{"compound": "the reaction Ru(C2H5)Cp(CO)2* → Ru(C2H5)(CO)2* + (Cp)* on Ru(0001) precovered with 10.1 H per nm²", "system": "1.59 nm² cell", "method": "harmonic transition-state theory on optB88-vdW//rev-vdW-DF2", "remark": "the same calculation in rev-vdW-DF2 missed its lab check on clean surfaces' barriers; the barrier may be too high, as the path starts above the reactants' lowest state; the search may have missed a lower arrangement of the layer; DFT didn't follow the whole path; may be too fast, as any rise to the separated fragments isn't counted", "decadic logarithm of the forward rate coefficient in s⁻¹ at 200 °C": -1.8, "decadic logarithm of the forward rate coefficient in s⁻¹ at 300 °C": 0.7, "decadic logarithm of the forward rate coefficient in s⁻¹ at 400 °C": 2.5, "log10 of the reactive sticking coefficient at 300 °C, neglecting site blocking by the layer": 0.0}